DFT results

Q: What does r2SCAN-D4//ωB97X-D3(BJ) give for the gas-phase electron-impact dissociative ionization e + TiCl3(NC4H8) → TiCl2(NC4H8)⁺ + Cl + 2e (ligand: pyrrolidino) (remark: not checked against measurements)?
A: The thermodynamic threshold energy at 0 K is 11.59 eV.

Task: estimate the rev-vdW-DF2 with HSE06 band edges result for an Er atom occupying a Hf lattice site in ordered Hf0.5Zr0.5O2 (#2) (chemically ordered alloy, elemental reservoirs (Δμi = 0 for all species)) (remark: the guest's 4f shell is frozen; not checked against measurements).
Answer: defect formation energy E^f for a mid-gap Fermi level 0.94 eV and preferred defect charge q with the electron chemical potential at mid-gap -1 e

Q: What does r²SCAN give for Cl bound to the Si vacancy in ruthenium silicide RuSi (#221) (Cl coordination: 8 Ru + 6 Si)?
A: The nearest Cl–Ru separation is 2.63 Å, the nearest Cl–Si separation is 2.95 Å and the d(Cl–V_Si) with the vacancy at the nearest ideal Si site is 0.00 Å.

Q: What does transition-state theory on r2SCAN+rVV10 with PBEsol's prefactor give for a lone Ru adatom at a B step of Ru(0001) whose edge carries Ti in every third site, the step having a triangular microfacet (remark: this method missed its lab check on barriers; the adatom is metastable, as it's lower once it enters or rearranges the surface; the program warned about an electronic state; functionals disagree on its spin; the slab's magnetism may be an artefact; the added element's arrangement is assumed)?
A: The step-down hop rate per path at 25 °C is 7.6e-05 s⁻¹, the step-down hop rate per path at 100 °C is 0.16 s⁻¹, the step-down hop rate per path at 250 °C is 960 s⁻¹ and the step-down hop rate per path at 400 °C is 120000 s⁻¹.

Q: What does ωB97M-V//ωB97X-D3(BJ) give for gaseous MoO(CH3)Cl2?
A: The 2S+1 (ground state) is 2.

Q: What does CCSD(T)//PBE0-D3(BJ) give for the gas-phase reaction SiH4 + HF → SiH3F + H2 (remark: not checked against measurements; the barrier from the reactants' complex may be much higher)?
A: The one-step enthalpic barrier at 298 K, measured from the isolated reactants is 141.1 kJ mol⁻¹.

Task: estimate the r²SCAN result for off-center O on the Si site in rhodium silicide RhSi (#62).
Answer: relaxation volume in a 192-site supercell 0.7 Å3, minimum interatomic distance between the defect atom and Si 1.80 Å, distance of the O defect atom from the centre of its site 1.00 Å and net atomic charge of the O defect atom from Bader analysis -1.47 e

Q: What does r²SCAN give for P at the coincidence interface of Cu(111) with bcc Ta(110) (substitutional Cu site, distance to interface 1.1 Å, area per solute atom 0.78 nm², surface unit cell ratio 14:10, rotation angle 10.2°, Ta strain 3.1% and -2.7%) (remark: not checked against measurements; an idealized interface, with no sites tried inside the Ta)?
A: The E_seg vs. substitutional solute in bulk Cu (E_seg < 0: segregation favored) is -0.74 eV.

Task: estimate the r²SCAN result for Cl substituting for Sc at the Σ3 (112)[1-10] symmetric tilt grain boundary in L12 Al3Sc (one solute atom per 1.64 nm²) (remark: not checked against measurements; the host has moments that may be an artifact; the cut leaves faces that lie above the crystal's plain ones).
Answer: change in Griffith work of interfacial separation per solute atom (Rice-Wang, negative if embrittling), solute at the energetically preferred site on either fracture surface -2.73 eV, W_sep(segregated) − W_sep(clean), solute at the lowest-energy site on either fracture surface -0.27 J m-2 and solute segregation energy to the free surface of Al3Sc, substitutional bulk reference, most favourable site on either fracture surface (negative favours segregation) -4.72 eV

Task: estimate the r2SCAN on HSE06 geometries result for a native N interstitial in w-AlN (charge -2, spin 1/2, about Cs symmetry, nucleus: Al with 5 N at 1.90 to 1.99 Å, 1.9 Å from the atom with the most spin, mean of 2 alike) (remark: this charge is never the stable one; the isotropic part lacks core polarization).
Answer: isotropic component of the aluminum-27 hyperfine interaction -29.2 MHz and ²⁷Al anisotropic hyperfine constant b (A∥ = a + 2b) 1.98 MHz

Q: What does RPBE//rev-vdW-DF2 give for CNH* → NH* + C* on Si-terminated NbSi2(10-12) (remark: not checked against measurements; the surface itself rearranges)?
A: The ΔEr (each adsorbed species calculated separately) is -0.30 eV.

Q: What does ωB97M-V/SMD//B3LYP-D4 give for the wet-etch step in which aqueous HF2⁻ breaks the Si-H bond of SiGe (modeled as the cluster Si(GeH3)(SiH3)2-H) (associative alternative to the lowest reaction path identified, at 1 M etchant with 3 more explicit waters) (remark: this method missed its lab check)?
A: The Gibbs free energy barrier at 25 °C (largest rise from the reactants or any preceding minimum) is 105.8 kJ mol⁻¹.

Task: estimate the scalar-relativistic CCSD(T) result for the argon–tellurium neutral-atom pair in isolation (for the lowest-energy unrestricted determinant found) (remark: unlike r2SCAN's).
Answer: twice the total spin projection (2S_z) at 0.9 Å 0.00

Q: What does r2SCAN+rVV10//rev-vdW-DF2 give for SiH4* → SiH3* + H* on the Si-terminated Mo5Si3(110) surface (remark: the same calculation in rev-vdW-DF2 missed its lab check; it probably has a faster way to split; only an estimate, as no saddle converged)?
A: The activation energy from the adsorbed reactant is 0.23 eV and the saddle-point energy with respect to the gaseous reactant is -1.03 eV.

Q: What does HSE06 ΔSCF give for a Si atom (bonded to 1 H at 1.71 Å and 4 Si at 2.35 to 2.54 Å; bonded to the added H; 3.6 Å into the Si from the interface) at interstitial H (charge -1; 3.0 Å into the Si from the interface) in a stack of SiO2/Si(111) (remark: atoms' shifts narrowly missed their lab check; one small model of the interface; the frozen core made Si's shifts 12% too large in test molecules)?
A: The BE(Si 2p) − mean BE(Si 2p inside defect-free Si) is -0.40 eV.

Task: estimate the HSE06 on r2SCAN+rVV10 geometries result for the antipolar Pbca phase of Hf0.5Zr0.5O2 with 6.25% Sn substitution on the cation sublattice (stress-free, Hf15Zr15Sn2O64 SQS supercell, one configuration) (remark: not checked against measurements).
Answer: highest occupied level relative to that of the polar Pca2_1 phase, aligned at the anions -0.12 eV and conduction band edge relative to that of the polar Pca21 phase, with levels aligned at the anions -0.07 eV

Task: estimate the transition-state theory on r2SCAN+rVV10 result for the reaction Ru(tmm)(CO)2* + H2 → Ru(tmm)(CO)2(H2) (which leaves the surface) on amorphous Si3N4 with 4.3 NH2 and 4.3 NH per nm², carrying the product of Ru(tmm)(CO)3 → Ru(tmm)(CO)2* + CO (cell footprint 1.16 nm², gas pressure set to 10 Pa) (remark: not checked against measurements; a higher saddle may lie on the way; its edge-sharing tetrahedra may be unusually reactive; one patch of a glass that a learned potential made; the slab has a lower form).
Answer: log10 of the net turnover frequency in s⁻¹ at 150 °C, neglecting competing reactions -6.6, log10 of the net turnover frequency in s⁻¹ at 250 °C, neglecting competing reactions -4.5, log10 of the net turnover frequency in s⁻¹ at 350 °C, neglecting competing reactions -3.0 and log10 of the net turnover frequency in s⁻¹ at 450 °C, neglecting competing reactions -1.9

Task: estimate the r²SCAN result for an O atom (bonded to 1 In, 1 Ga and 1 Zn; 3.89 Å from the defect) at interstitial H (charge +1; as a hydroxyl; nearest metals Zn at 2.3 Å, Zn at 2.4 Å, In at 2.6 Å, Zn at 2.7 Å and Ga at 2.9 Å) in underdense amorphous InGaZnO4 of density 4.75 g/cm³ (remark: such values missed their lab check; a learned potential made the glass).
Answer: ¹⁷O QCC (C_Q) -5.28 MHz and quadrupolar asymmetry parameter ηQ 0.89

Task: estimate the r2SCAN on r2SCAN+rVV10 geometries result for one H2 molecule in MgSiO3 in the amorphous state (at the migration bottleneck of one glass model, inside a ring with 3 Mg, 3 Si and 6 O members, centred 1.1 Å from the nearest atom before gas insertion, tightest contact 1.69 Å from guest H to host O) (remark: not checked against measurements; a learned potential made the glass; bonds of the glass change).
Answer: gas permeation barrier, taken as the maximum insertion energy along the easiest path through the glass with respect to the free gas 1.41 eV and Ea for diffusion (highest transition state on the easiest route through the glass vs. the most stable site) 1.27 eV

Task: estimate the HSE06-D3(BJ) on r2SCAN+rVV10 geometries result for S/SiO2 (one atom on a pristine free-standing hexagonal bilayer) (landing-site geometry).
Answer: total magnetic moment μ_tot (spin contribution) 2 μ_B and computed gap between the highest occupied and lowest unoccupied states at Γ for a sheet supercell of 84 atoms 2.30 eV

Q: What does r²SCAN give for Sc2RuIn (P4/mmm) (remark: not checked against measurements)?
A: The a-axis Drude plasma energy squared is 13.9 eV² and the squared Drude plasma frequency (ħω_p)² along c is 28.4 eV².

Task: estimate the r2SCAN on r2SCAN+rVV10 geometries result for H-terminated 4H-SiC(0001) (one H per surface Si).
Answer: optical dielectric constant ε∞ at the center of a thin slab, perpendicular to the surface 6.7

Q: What does PBEsol + defect scattering theory give for off-center Cl on Ti's site in Ti5Si3 (P63/mcm) (the 4d Ti site) (remark: not checked against measurements; only the initial slope, as a whole at.% may add far less)?
A: The average residual resistivity per at.% over crystal directions, dilute limit is 113 μΩ cm per at.%.

Q: What does r2SCAN-D4/SMD//B3LYP-D4 give for the breaking of the Si–N bond by an aqueous HF2⁻ ion in a Si(OSiH3)2(NH2)-NHSiH3 cluster representing silicon oxynitride (plus 3 explicit H2O, etchant conc. 1 M, proceeding associatively) (remark: this method missed its lab check)?
A: The Gibbs free energy of the reactant complex relative to the separated reactants at 25 °C is 25.1 kJ mol⁻¹, the G(TS1) − G(separated reactants) for Si–F formation at 25 °C is 32.9 kJ mol⁻¹, the G_rel of the 1st intermediate (adduct, T = 25 °C, referenced to separated reactants) is -31.0 kJ mol⁻¹, the ΔG‡(TS2) with respect to the separated reactants for Si–F bond formation at 25 °C is 5.6 kJ mol⁻¹, the Gibbs free energy of the second intermediate (adduct) relative to the separated reactants at 25 °C is -30.0 kJ mol⁻¹ and the Gibbs free energy change at 25 °C from the isolated reactants to the third transition state (transfer of hydrogen) is -11.5 kJ mol⁻¹.

Task: estimate the r2SCAN on r2SCAN+rVV10 geometries result for the reaction Si-F + NH3 → Si-NH2 + HF of one molecule with one Si-F bond in amorphous silicon oxyfluoride (SiOF) whose F atomic fraction is 7% (represented by Si36F8O68) (at one 1.58 Å bond picked for a low transition state, with the attacked Si bonded to F at 1.58, O at 1.60, O at 1.61 and O at 1.62 Å, and the leaving F to Si at 1.58 Å, the 1st of 2 such) (remark: barely checked against measurements; the glass is a bond-switching model; other bonds change too; probably about 0.2 eV too low, to judge by coupled cluster on molecules; the highest of 2 saddles).
Answer: transition-state energy relative to the gas-phase molecule and pristine glass 0.69 eV and activation barrier ΔE‡ referenced to the molecule's most stable precursor state at the bond 0.69 eV

Q: What does ωB97M-V//ωB97X-D3(BJ) give for the Cl⁻ + Cu(N2) dissociation channel of isolated CuCl(N2)⁻ (remark: not checked against measurements; a ligand is only loosely held, with no true bond)?
A: The dissociation energy D_0 is 1.67 eV.

Task: estimate the ωB97X-D3(BJ) result for the vapor-phase conversion of TaF5 and Zn(C2H5)2 into Ta(C2H5)F4 and Zn(C2H5)F by exchange of ligands.
Answer: R_Ta–F (reacting bond in reactant 1) 1.85 Å, Mayer bond order (MBO) of the reactive Ta–F bond in the first reactant 1.07, Ta partial charge in the first reactant (Hirshfeld scheme) 1.04 e, Zn–C bond length (reacting bond, second reactant) 1.96 Å, MBO of the reacting Zn–C bond in reactant 2 0.97 and Hirshfeld charge on Zn in the second reactant 0.48 e

Task: estimate the B3LYP-D4/C-PCM result for the first transition state in the aqueous cleavage of the Ge-O bond of Ge(OH)2F-OSiH3 (a cluster model of SiGe's oxide) by F⁻ (3 further explicit waters, etchant at 1 mol/L, associative path; at this point: Ge-F forms).
Answer: internuclear distance of the scissile Ge–O bond to the leaving group 1.759 Å, imaginary-mode frequency νi (magnitude) 86 1/cm, length of the forming Ge–F bond 2.743 Å and ∠(forming bond, bond to LG) 82 degrees

Q: What does ωB97X-D3(BJ) give for gaseous [AlH3]2 (name: aluminium trihydride dimer)?
A: The zero-point vibrational energy (ZPVE) is 1.209 eV, the smallest harmonic wavenumber is 203 1/cm and the highest harmonic frequency is 1996 1/cm.

Task: estimate the rev-vdW-DF2//r2SCAN+rVV10 result for RuCp2 adsorbed on bare monoclinic HfO2(-111) (coverage 0.76 × 10¹⁴ cm⁻², molecular state) (remark: not checked against measurements).
Answer: adsorption energy E_ads (negative = exothermic) -0.72 eV

Q: What does PBE0-D3(BJ)//ωB97X-D3(BJ) give for the gas-phase dissociative ionization e⁻ + Ta(O)Me2 → TaMe2⁺ + O + 2 e⁻ (remark: not checked against measurements)?
A: The thermodynamic threshold energy at 0 K is 14.66 eV.

Task: estimate the r²SCAN result for Cl_O in amorphous In-Zn oxide (In:Zn = 1:5) (charge +1, as a chloride ion, with Cl bonded to Zn at 2.39 Å, Zn at 2.40 Å, Zn at 2.44 Å) (remark: a learned potential made the glass).
Answer: highest harmonic LVM wavenumber of the defect in a rigid host 261 1/cm and Bader partial charge on that chlorine -0.66 e